Relaxed structures from a DFT study of interstitial H near the interface of amorphous HfO2 on amorphous Al2O3

They can include metastable forms and reference structures, such as a clean host or a free molecule. Learned potentials proposed many of the starting structures, and made any amorphous part.

A periodic cell (Al52HHf40O158, charge -2, net moment 1 μB), relaxed in r2SCAN:
251
Lattice="11 0 0 0 11 0 0 0 23.3476" pbc="T T T"
Al 7.8 5.703 0.008
O 0.778 4.51 0.131
Hf 0.067 6.554 0.194
Hf 4.715 2.307 0.448
Hf 1.311 9.431 0.428
O 9.709 3.07 0.53
O 3.79 5.432 0.478
O 2.497 0.162 0.631
O 7.201 7.266 0.574
Hf 8.209 1.839 0.833
Hf 4.436 9.972 0.981
O 1.761 7.459 1.136
O 10.163 8.279 1.141
Hf 8.107 8.948 1.087
O 4.446 7.83 1.273
O 8.656 10.986 1.463
O 7.509 4.982 1.614
O 1.013 1.929 1.703
O 6.349 9.837 1.726
O 5.098 3.793 1.947
Hf 5.308 5.838 1.889
O 10.242 5.706 2.036
O 4.463 1.271 2.062
Hf 0.115 3.783 2.153
O 1.101 9.652 2.483
O 7.122 1.779 2.646
Hf 2.435 0.731 2.819
O 3.674 10.073 2.839
O 1.706 4.386 2.999
Hf 2.881 8.14 2.954
Hf 10.735 8.124 3.15
O 8.454 8.994 3.142
O 3.881 6.34 3.25
Hf 7.361 10.861 3.328
Hf 8.426 5.248 3.366
O 9.572 3.493 3.544
O 6.586 6.473 3.526
Hf 5.293 2.678 3.674
O 1.285 7.042 3.724
O 3.471 1.891 4.17
O 9.439 6.92 4.23
O 7.096 3.954 4.326
O 1.247 0.828 4.442
O 8.948 0.486 4.458
O 4.503 4.301 4.577
Hf 2.563 5.279 4.563
Hf 7.496 7.959 4.742
O 6.346 9.752 4.688
O 3.201 8.592 4.886
O 10.831 9.063 4.944
Hf 8.394 2.451 5.019
O 6.427 1.566 5.157
Hf 10.757 0.024 5.465
O 1.846 3.583 5.559
Hf 5.713 5.628 5.594
O 7.77 6.032 5.748
O 5.885 7.672 5.969
Hf 4.59 9.264 6.005
O 4.123 0.25 6.094
Hf 2.575 1.676 6.078
O 10.212 1.971 6.13
O 1.356 6.089 6.13
O 3.852 6.192 6.199
Hf 10.516 7.213 6.18
O 8.625 8.68 6.184
O 10.119 5.139 6.256
O 1.383 0.029 6.84
O 4.263 2.772 6.888
O 8.112 3.18 6.87
Hf 5.615 1.242 7.154
Hf 0.78 4.254 7.167
O 0.92 8.206 7.377
O 9.898 10.591 7.431
O 7.713 0.821 7.51
O 6.175 4.998 7.475
Hf 8.402 5.096 7.481
H 2.88 4.664 7.587
Hf 7.893 9.833 7.586
Hf 2.602 6.867 7.668
O 5.846 10.143 7.696
O 1.563 2.442 7.856
O 9.456 7.019 7.882
O 3.651 8.699 7.854
Hf 9.437 1.797 8.046
O 10.071 3.776 8.42
Hf 0.651 9.928 8.374
Hf 4.631 4.085 8.473
O 1.132 5.668 8.644
O 3.812 0.822 8.684
O 5.862 2.436 8.849
O 3.979 5.979 9.254
O 10.979 0.833 9.381
O 8.367 9.28 9.394
Hf 4.258 9.963 9.408
O 8.374 5.465 9.535
Hf 2.168 1.67 9.635
O 3.083 3.562 9.785
O 2.105 10.356 9.785
Hf 9.438 7.351 9.886
O 8.81 2.175 9.978
O 5.743 8.461 10.013
O 10.983 8.698 9.962
O 2.27 7.4 10.173
Hf 2.056 5.29 10.372
O 5.849 10.995 10.39
Hf 9.534 4.035 10.503
O 0.697 3.783 10.583
Hf 5.539 1.976 10.802
O 5.545 4.033 10.801
Hf 4.431 7.194 10.882
O 10.51 6.06 11.053
Hf 7.193 9.62 11.053
Hf 10.15 0.828 11.275
O 3.683 1.503 11.255
O 3.675 9.067 11.309
Hf 1.536 8.942 11.409
O 8.327 7.868 11.486
O 1.239 1.445 11.61
O 8.229 0.259 11.779
O 8.202 4.455 12.046
Al 6.462 4.79 12.042
O 6.073 6.528 12.043
O 10.097 2.666 12.134
O 3.191 5.919 12.065
O 10.928 10.124 12.133
Al 0.804 3.162 12.241
Al 2.71 1.218 12.727
O 6.439 2.072 12.653
Al 10.714 6.289 12.801
O 1.09 7.458 12.895
Al 7.434 7.342 12.964
O 6.803 9.105 13.004
O 0.588 4.766 13.116
O 2.095 10.45 13.212
Al 8.092 1.34 13.306
O 2.199 2.913 13.36
O 9.028 6.354 13.583
Al 2.709 6.611 13.65
O 4.203 0.659 13.666
O 9.766 0.712 13.734
O 6.542 4.6 13.843
Al 8.327 4.542 13.948
Al 0.294 10.67 13.876
O 3.519 8.196 14.015
Al 5.6 1.564 14.153
O 8.593 2.813 14.303
Al 3.553 10.018 14.251
O 6.987 0.492 14.519
O 4.338 5.873 14.531
Al 1.499 4.069 14.673
O 6.726 7.295 14.743
Al 6.82 9.73 14.662
O 0.845 1.191 14.881
Al 10.183 2.102 14.917
Al 4.882 7.537 15.03
Al 5.368 4.616 15.13
O 1.916 5.814 15.078
O 10.812 9.625 15.222
O 10.817 3.78 15.349
O 5.167 9.508 15.298
O 5.211 2.809 15.373
O 8.216 9.171 15.601
O 8.406 5.186 15.787
O 3.037 10.776 15.776
Al 8.203 7.277 15.855
Al 2.18 1.321 16.03
O 2.391 3.18 15.983
O 9.977 7.054 16.194
O 9.652 1.201 16.343
Al 9.322 10.4 16.344
Al 10.226 5.152 16.423
Al 0.045 8.432 16.501
O 4.324 7.379 16.702
Al 2.239 6.22 16.809
O 5.857 4.878 16.875
Al 4.358 10.278 16.977
Al 5.501 2.389 17.134
O 1.618 7.893 17.13
O 5.271 0.725 17.291
Al 7.64 4.629 17.326
O 0.705 5.465 17.345
O 7.242 2.823 17.366
O 7.382 7.169 17.475
Al 8.513 1.635 17.579
O 10.34 9.674 17.637
O 8.009 10.959 17.601
O 2.488 1.528 17.736
Al 2.54 3.364 17.776
Al 5.644 7.628 17.815
O 9.572 4.321 17.91
O 3.195 5.165 17.881
O 5.563 9.345 18.043
O 2.979 10.046 18.18
O 4.409 3.158 18.393
Al 4.91 4.976 18.442
Al 2.147 8.627 18.656
Al 6.921 10.224 18.731
O 1.173 3.515 18.946
Al 0.158 5.024 19.027
O 9.158 2.022 19.14
O 7.639 5.11 19.062
Al 2.724 0.484 19.234
O 5.356 6.569 19.16
Al 8.048 6.955 19.249
Al 10.727 10.351 19.239
O 9.779 6.81 19.434
O 7.739 8.85 19.51
O 0.897 0.603 19.551
Al 8.836 3.816 19.583
O 0.711 8.951 19.644
O 1.168 6.232 19.905
O 3.114 7.89 19.89
O 6.762 0.413 20.108
Al 1.037 2.277 20.207
O 5.387 4.423 20.245
O 2.789 1.972 20.268
Al 4.018 3.19 20.37
Al 0.035 7.511 20.409
O 9.521 10.77 20.424
O 10.283 4.223 20.535
O 3.832 10.631 20.498
Al 8.324 1.255 20.561
Al 2.736 6.288 20.738
O 7.874 3.022 20.863
Al 5.777 6.073 20.967
O 7.313 6.973 20.971
O 3.014 4.506 21.086
Al 4.029 8.867 21.099
Al 7.316 8.71 21.227
Al 5.315 0.296 21.264
O 5.12 2.228 21.382
O 5.715 9.365 21.494
Al 6.422 3.47 21.644
O 4.369 6.944 21.678
O 0.506 2.401 21.91
O 0.02 8.013 22.1
Al 9.647 10.63 22.184
O 8.572 1.021 22.328
Al 10.398 3.854 22.357
O 6.443 5.083 22.387
O 1.97 6.329 22.362
O 8.45 9.33 22.435
O 9.448 5.485 22.724
O 3.117 8.929 22.678
Al 2.525 4.55 22.87
O 0.199 10.957 22.933
O 5.125 0.397 23.032
O 2.845 2.787 23.212
Al 1.361 1.508 23.32
O 6.656 2.704 23.295
Al 3.331 7.135 23.322

A periodic cell (Al52HHf40O158, charge +2, net moment 1 μB), relaxed in r2SCAN:
251
Lattice="11 0 0 0 11 0 0 0 23.3476" pbc="T T T"
Al 3.33 7.138 0.014
O 0.763 4.503 0.142
Hf 0.077 6.542 0.204
Hf 1.194 9.478 0.341
Hf 4.687 2.302 0.448
O 2.421 0.152 0.549
O 9.674 3.088 0.511
O 3.773 5.426 0.536
O 7.145 7.254 0.628
Hf 8.173 1.855 0.81
Hf 4.529 9.976 0.938
O 10.107 8.24 1.126
Hf 8.11 8.925 1.064
O 1.759 7.585 1.186
O 4.442 7.785 1.341
O 8.605 10.99 1.476
O 7.503 4.974 1.575
O 0.975 1.913 1.677
O 6.338 9.805 1.745
Hf 5.398 5.802 1.825
O 4.41 1.16 2.026
O 5.07 3.762 2.015
O 10.252 5.694 2.039
Hf 0.085 3.76 2.128
O 0.917 9.807 2.375
O 3.479 9.912 2.636
Hf 2.316 0.665 2.735
O 7.072 1.759 2.678
O 1.682 4.348 3.021
Hf 2.979 7.962 3.05
Hf 10.755 8.168 3.102
O 8.463 9 3.141
Hf 8.447 5.255 3.316
Hf 7.409 10.851 3.296
O 4.002 6.233 3.396
O 9.545 3.476 3.515
O 6.623 6.464 3.499
Hf 5.252 2.568 3.655
O 1.307 7.053 3.691
O 3.427 1.775 4.138
O 9.431 6.939 4.196
O 7.095 4.005 4.345
O 1.188 0.82 4.435
O 8.899 0.534 4.525
Hf 2.544 5.183 4.572
Hf 7.468 7.961 4.713
O 6.333 9.777 4.672
O 4.478 4.119 4.757
O 3.205 8.543 4.947
O 10.802 9.074 4.912
Hf 8.358 2.513 5.046
O 6.371 1.658 5.266
Hf 10.686 0.013 5.45
O 1.879 3.522 5.578
Hf 5.71 5.62 5.561
O 7.733 6.102 5.79
O 5.751 7.635 5.847
Hf 2.478 1.554 6.025
O 1.273 6.062 6.032
Hf 4.628 9.328 5.982
O 4.126 0.31 6.135
H 4.338 3.443 6.149
Hf 10.45 7.194 6.109
O 10.258 2.05 6.169
O 10.02 5.084 6.157
O 8.586 8.657 6.198
O 3.786 5.911 6.411
O 1.369 10.963 6.799
O 8.089 3.17 6.921
O 4.278 2.918 7.008
Hf 0.616 4.142 7.023
Hf 5.65 1.243 7.231
O 0.849 8.222 7.311
O 9.889 10.611 7.409
O 6.208 5.037 7.478
Hf 8.38 5.106 7.486
Hf 2.518 6.986 7.547
O 7.704 0.809 7.584
Hf 7.922 9.821 7.618
O 5.865 10.126 7.676
O 1.57 2.396 7.824
O 3.661 8.723 7.808
O 9.516 6.948 7.878
Hf 9.432 1.793 8.071
O 10.063 3.804 8.428
O 1.484 5.39 8.391
Hf 0.654 9.956 8.375
O 3.906 0.835 8.697
Hf 4.906 4.189 8.762
O 5.959 2.446 8.917
O 4.007 6.081 9.337
O 10.973 0.796 9.379
O 8.452 9.256 9.406
Hf 4.283 9.922 9.384
Hf 2.21 1.708 9.62
O 3.159 3.614 9.648
O 8.346 5.471 9.558
O 2.139 10.38 9.751
Hf 9.407 7.293 9.885
O 1.949 7.445 9.876
O 8.853 2.177 10.001
O 5.843 8.467 10.005
O 0.039 8.617 9.963
Hf 2.076 5.274 10.3
O 5.843 10.949 10.442
O 0.806 3.726 10.522
Hf 9.572 4.03 10.524
O 5.602 4.082 10.78
Hf 5.601 1.893 10.854
Hf 4.68 7.131 10.945
O 10.588 6.01 10.974
Hf 7.277 9.627 11.091
O 3.716 1.598 11.246
O 3.634 8.871 11.155
Hf 10.174 0.874 11.305
Hf 1.522 8.971 11.45
O 8.416 7.882 11.523
O 1.286 1.44 11.592
O 8.225 0.308 11.777
O 3.169 6.054 11.935
O 10.181 2.725 12.123
O 8.265 4.414 12.057
Al 6.545 4.716 12.103
O 6.228 6.479 12.064
O 10.95 10.133 12.105
Al 0.894 3.174 12.226
Al 2.749 1.231 12.727
O 6.447 2.14 12.679
Al 10.764 6.272 12.757
O 1.099 7.483 12.832
O 0.714 4.799 13.05
Al 7.544 7.335 13.017
O 6.843 9.093 13.002
O 2.131 10.438 13.178
Al 8.11 1.356 13.341
O 2.261 2.917 13.36
O 9.105 6.315 13.549
O 4.252 0.639 13.613
Al 2.745 6.623 13.617
O 9.816 0.748 13.674
O 6.6 4.591 13.882
Al 0.321 10.688 13.886
Al 8.391 4.547 14.009
O 3.561 8.208 13.95
Al 5.604 1.574 14.18
O 8.627 2.811 14.308
Al 3.59 10.024 14.258
O 4.38 5.875 14.424
O 6.996 0.497 14.504
Al 1.539 4.105 14.673
O 6.774 7.299 14.746
Al 6.83 9.734 14.67
O 0.874 1.209 14.866
Al 10.223 2.128 14.914
Al 4.907 7.539 15.002
Al 5.378 4.624 15.133
O 1.961 5.856 15.062
O 10.826 9.64 15.21
O 10.83 3.839 15.296
O 5.174 9.5 15.281
O 5.199 2.815 15.385
O 8.223 9.195 15.614
O 8.431 5.209 15.8
O 3.069 10.821 15.76
Al 8.207 7.323 15.919
Al 2.191 1.354 16.039
O 2.395 3.207 15.986
O 9.98 7.088 16.208
O 9.66 1.22 16.326
Al 10.25 5.197 16.433
Al 9.323 10.421 16.365
Al 0.063 8.458 16.506
O 4.309 7.335 16.659
Al 2.289 6.268 16.81
O 5.851 4.904 16.873
Al 4.339 10.317 16.999
O 1.633 7.928 17.149
Al 5.509 2.404 17.155
O 5.313 0.729 17.32
O 7.25 2.858 17.344
Al 7.638 4.665 17.329
O 0.738 5.502 17.339
O 7.354 7.184 17.493
Al 8.517 1.665 17.564
O 10.349 9.695 17.634
O 8.017 10.986 17.608
O 2.502 1.557 17.742
Al 2.546 3.398 17.779
Al 5.605 7.629 17.809
O 9.598 4.386 17.934
O 3.203 5.183 17.898
O 5.519 9.346 18.016
O 2.962 10.08 18.194
O 4.42 3.172 18.415
Al 4.915 4.988 18.456
Al 2.125 8.665 18.686
Al 6.861 10.271 18.692
O 1.181 3.544 18.947
Al 0.171 5.041 19.018
O 9.12 2.072 19.138
O 7.62 5.136 19.068
Al 2.694 0.513 19.248
O 5.324 6.594 19.178
Al 10.698 10.386 19.234
Al 8.005 6.989 19.274
O 0.865 0.641 19.544
O 9.724 6.904 19.505
O 7.632 8.878 19.512
Al 8.824 3.857 19.592
O 0.69 9.001 19.674
O 3.07 7.925 19.946
O 1.124 6.26 19.954
O 6.705 0.444 20.098
Al 1.012 2.307 20.197
O 2.765 1.993 20.291
O 5.372 4.445 20.275
Al 3.993 3.215 20.381
Al 0.014 7.566 20.441
O 9.458 10.805 20.392
Al 8.267 1.297 20.538
O 10.281 4.242 20.54
O 3.793 10.645 20.54
Al 2.698 6.31 20.768
O 7.862 3.068 20.897
Al 5.731 6.102 20.984
O 7.275 6.99 21.019
O 2.995 4.533 21.118
Al 3.991 8.894 21.145
Al 7.251 8.735 21.221
Al 5.286 0.33 21.26
O 5.081 2.259 21.43
O 5.668 9.389 21.592
Al 6.391 3.506 21.656
O 4.333 6.972 21.724
O 0.478 2.408 21.906
Al 9.557 10.649 22.134
O 0.105 8.091 22.157
O 8.477 1.023 22.325
Al 10.381 3.864 22.335
O 6.382 5.113 22.434
O 1.958 6.341 22.428
O 8.419 9.314 22.428
O 9.459 5.542 22.722
O 3.13 8.957 22.796
Al 2.517 4.553 22.891
O 0.092 10.957 22.902
O 5.157 0.425 23.043
O 2.821 2.791 23.235
Al 1.341 1.536 23.277
O 6.618 2.746 23.33
Al 7.792 5.74 23.307

A periodic cell (Al52HHf40O158, charge +2, net moment 1 μB), relaxed in r2SCAN:
251
Lattice="11 0 0 0 11 0 0 0 23.3476" pbc="T T T"
Al 3.284 7.151 0.004
O 0.719 4.498 0.122
Hf 0.036 6.537 0.207
Hf 1.177 9.47 0.329
Hf 4.675 2.326 0.434
O 9.639 3.065 0.49
O 3.742 5.445 0.516
O 2.41 0.144 0.561
O 7.072 7.244 0.657
Hf 8.139 1.819 0.809
Hf 4.495 10 0.949
O 10.046 8.225 1.144
Hf 8.045 8.931 1.092
O 1.721 7.568 1.162
O 4.388 7.855 1.309
O 8.571 10.966 1.511
O 7.487 4.971 1.586
O 0.936 1.89 1.67
Hf 5.358 5.841 1.805
O 6.294 9.83 1.792
O 4.383 1.206 2.018
O 5.066 3.785 1.964
O 10.189 5.644 2.033
Hf 10.978 3.711 2.071
O 0.96 9.742 2.395
Hf 2.355 0.729 2.75
O 7.054 1.761 2.657
O 3.496 9.972 2.696
O 1.63 4.293 2.911
Hf 2.873 8.054 3.039
Hf 10.669 8.216 3.117
O 3.848 6.303 3.241
O 8.41 8.983 3.173
Hf 8.418 5.251 3.327
Hf 7.351 10.866 3.363
O 9.493 3.451 3.511
O 6.577 6.425 3.506
Hf 5.264 2.664 3.66
O 1.209 7.046 3.682
O 3.466 1.85 4.15
O 9.415 6.938 4.196
O 1.257 0.845 4.447
O 7.03 3.955 4.369
Hf 2.465 5.197 4.35
O 8.938 0.5 4.498
O 4.44 4.311 4.593
Hf 7.439 7.901 4.736
O 6.314 9.686 4.723
O 10.792 9.092 4.945
Hf 8.362 2.457 5.031
O 3.196 8.46 4.978
O 6.42 1.539 5.171
Hf 10.754 0.058 5.458
O 1.953 3.591 5.568
Hf 5.813 5.458 5.623
O 7.792 5.992 5.723
O 5.671 7.459 5.856
Hf 4.636 9.262 5.998
O 4.143 0.239 6.103
Hf 2.613 1.628 6.066
O 10.277 2.039 6.149
O 10.136 5.122 6.131
O 1.452 6.107 6.05
Hf 10.534 7.203 6.094
O 8.547 8.595 6.227
H 3.492 4.616 6.546
O 1.419 0.004 6.826
O 8.129 3.173 6.878
O 3.887 5.454 6.865
O 4.348 2.83 6.988
Hf 0.678 4.153 7.026
Hf 5.63 1.243 7.204
O 0.891 8.228 7.347
O 9.911 10.613 7.398
O 7.718 0.817 7.543
Hf 8.479 5.097 7.499
O 6.364 5.042 7.572
Hf 7.936 9.825 7.613
Hf 2.494 7.001 7.679
O 5.883 10.081 7.68
O 1.619 2.433 7.819
O 3.701 8.664 7.839
O 9.585 6.942 7.86
Hf 9.435 1.791 8.053
O 10.084 3.801 8.4
O 1.444 5.391 8.438
Hf 0.679 9.996 8.378
Hf 4.884 4.131 8.629
O 3.911 0.796 8.693
O 5.991 2.425 8.905
O 0.008 0.811 9.367
O 3.99 6.072 9.381
O 8.478 9.253 9.4
Hf 4.323 9.91 9.409
Hf 2.236 1.703 9.629
O 8.416 5.479 9.559
O 3.179 3.604 9.663
O 2.159 10.368 9.768
Hf 9.443 7.293 9.882
O 1.961 7.433 9.856
O 8.889 2.176 9.988
O 5.868 8.453 10.024
O 0.074 8.618 9.964
Hf 2.11 5.252 10.336
O 5.867 10.948 10.443
O 0.822 3.705 10.527
Hf 9.603 4.027 10.527
Hf 5.613 1.917 10.838
O 5.612 4.063 10.767
O 10.619 6.007 10.98
Hf 4.703 7.11 10.959
Hf 7.299 9.62 11.087
O 3.727 1.579 11.237
O 3.657 8.857 11.166
Hf 10.193 0.869 11.301
O 8.448 7.876 11.519
Hf 1.547 8.97 11.456
O 1.303 1.427 11.595
O 8.252 0.302 11.769
O 8.285 4.399 12.048
O 3.181 6.052 11.956
O 10.197 2.712 12.13
Al 6.559 4.694 12.083
O 6.259 6.461 12.062
O 10.969 10.129 12.101
Al 0.909 3.156 12.232
Al 2.769 1.219 12.724
O 6.468 2.124 12.669
Al 10.782 6.265 12.76
O 1.114 7.479 12.837
O 0.736 4.789 13.046
Al 7.567 7.323 13.011
O 6.869 9.082 12.999
O 2.144 10.43 13.183
Al 8.124 1.346 13.333
O 2.278 2.902 13.363
O 9.121 6.299 13.546
O 4.269 0.627 13.607
Al 2.755 6.622 13.629
O 9.827 0.738 13.674
O 6.607 4.572 13.87
Al 0.331 10.681 13.889
Al 8.398 4.535 14.004
O 3.572 8.203 13.958
Al 5.622 1.565 14.169
O 8.636 2.8 14.306
Al 3.607 10.017 14.26
O 4.391 5.867 14.428
O 7.011 0.487 14.5
Al 1.549 4.099 14.673
O 6.784 7.289 14.742
Al 6.841 9.724 14.665
O 0.879 1.201 14.87
Al 10.229 2.119 14.915
Al 4.919 7.529 15.005
Al 5.388 4.61 15.124
O 1.968 5.849 15.065
O 10.83 9.632 15.209
O 10.837 3.832 15.291
O 5.188 9.492 15.282
O 5.21 2.797 15.382
O 8.227 9.187 15.62
O 8.432 5.197 15.797
O 3.086 10.825 15.758
Al 8.205 7.318 15.924
Al 2.198 1.352 16.038
O 2.404 3.203 15.986
O 9.977 7.079 16.209
O 9.662 1.212 16.328
Al 10.25 5.188 16.427
Al 9.324 10.415 16.368
Al 0.06 8.449 16.503
O 4.305 7.325 16.658
Al 2.295 6.264 16.812
O 5.85 4.891 16.87
Al 4.337 10.317 17.006
O 1.629 7.921 17.147
Al 5.512 2.395 17.157
O 5.323 0.719 17.346
O 7.253 2.849 17.348
Al 7.636 4.658 17.325
O 0.74 5.492 17.332
O 7.345 7.177 17.494
Al 8.518 1.656 17.567
O 10.35 9.685 17.635
O 8.019 10.977 17.615
O 2.503 1.553 17.742
Al 2.546 3.394 17.779
Al 5.596 7.623 17.811
O 9.598 4.38 17.933
O 3.201 5.177 17.907
O 5.505 9.338 18.018
O 2.949 10.078 18.19
O 4.419 3.165 18.415
Al 4.916 4.98 18.455
Al 2.111 8.663 18.682
Al 6.841 10.275 18.688
O 1.175 3.534 18.943
Al 0.169 5.03 19.008
O 9.118 2.061 19.145
O 7.613 5.126 19.065
Al 2.686 0.51 19.246
O 5.321 6.587 19.179
Al 10.69 10.377 19.236
Al 7.981 6.985 19.281
O 0.854 0.635 19.539
O 9.698 6.917 19.512
O 7.6 8.874 19.518
Al 8.817 3.85 19.588
O 0.684 8.997 19.683
O 1.105 6.261 19.939
O 3.063 7.918 19.93
O 6.694 0.443 20.102
Al 1 2.299 20.194
O 2.753 1.99 20.293
O 5.364 4.441 20.275
Al 3.981 3.213 20.38
Al 10.994 7.563 20.441
O 9.447 10.784 20.398
Al 8.261 1.284 20.543
O 10.273 4.245 20.531
O 3.784 10.646 20.533
Al 2.678 6.308 20.757
O 7.867 3.062 20.906
Al 5.705 6.1 20.992
O 7.251 6.984 21.029
O 2.981 4.533 21.111
Al 3.969 8.894 21.137
Al 7.223 8.73 21.226
Al 5.275 0.326 21.265
O 5.068 2.259 21.429
Al 6.385 3.504 21.649
O 5.643 9.388 21.599
O 4.306 6.977 21.721
O 0.454 2.395 21.9
Al 9.535 10.614 22.138
O 0.062 8.091 22.164
O 8.454 0.989 22.328
Al 10.351 3.86 22.314
O 6.351 5.107 22.442
O 1.917 6.337 22.409
O 8.381 9.296 22.451
O 9.418 5.536 22.719
O 3.071 8.966 22.765
Al 2.485 4.558 22.882
O 0.066 10.946 22.911
O 5.151 0.429 23.049
O 2.793 2.794 23.235
Al 1.325 1.527 23.274
O 6.615 2.738 23.317
Al 7.757 5.738 23.321
